Simulation summary

| formula | symmetry | theory | T$_{c}$ obtained by solving the anisotropic Eliashberg equations [K] |
|---|---|---|---|
| LaRhSiH | P4/nmm | anisotropic Eliashberg theory in PBEsol | 0.3 |